When cobalt incorporated on the nickel sublattice (4-fold site) in Y₂IrNi₃Ga₄ (C222) (substituted fraction x = 1/9) is calculated with PBEsol, the density of states within about 0.4 eV of the Fermi level is 0.619 states/eV per atom.